DFT results

* AlB2-type Ni₂Th: DFT (r2SCAN) ε1 at 633 nm -4.1, imaginary dielectric function ε2(633 nm) 26
* rhombohedral Zr₈C₅ [R3̄m, #166]: DFT (r2SCAN) ε1 at 633 nm 2.4, imaginary dielectric function ε2(633 nm) 14